Computed values

Calculations on ordered Si₁.₅Sn₀.₅C (space group P3m1, no. 156) with PBEsol yield an electronic density of states near the Fermi level (within about 0.4 eV) of 0.148 states/eV per atom. With rev-vdW-DF2, we obtain for PtSnTi₂S₈ (space group P2/m, no. 10) an electronic density of states near the Fermi level (within about 0.4 eV) of 0.252 states/eV per atom.